Computed values

Formula & System & Functional & Remark & log₁₀ of the equilibrium fractional surface coverage of the undissociated molecule at 250 °C, reactions excluded \\
\hline
amorphous SiO2 with 4.1 OH per nm² & tricarbonyl(trimethylenemethane)ruthenium adsorbed on a full inhibitor layer of CF3COOH (bound by CF3COOH + OH* → C2O2F3* + H2O; 3.4 per nm²), 1.45 nm² cell, gas at 10 Pa & transition-state theory on ωB97M-V//r2SCAN+rVV10 & not checked against measurements; one patch of a glass that a learned potential made; the slab has a lower form; with estimated vibrations & -8.5 \\